compound; space group; case; method; remark; electron effective mass [m0]
ZrSnSi₂O₈; I4̄, #82; (001) in-plane biaxial strain of +3%; r²SCAN; -; 0.51
Ca2ZrTiO6; P4/mmm; -; PBEsol; -; 0.65
MgInGaTe₄; I4̄, #82; -; PBEsol; doubtful; 0.12
Ag₇Zr₆F₃₁; R3̄, #148; uniaxially strained by +1% along [112̄0]; r²SCAN; -; 0.75